Simulation summary

We ran PBEsol on TaGe2Sb in R3m, #160 and found that its formation energy is 0.2 eV atom⁻¹.
When InGa3P2Sb2 in Cm is calculated with PBEsol, the V/N is 25 Å³ per atom.